According to harmonic phonons (r2SCAN+U, with PBEsol+U's Born charges), MgCu7Y8O20 [P1, no. 1] has a root-mean-square displacement of Mg along one axis at 298 K by r2SCAN+U of 0.078 Å and a mean frequency of Mg's vibrations by r2SCAN+U of 329 cm⁻¹.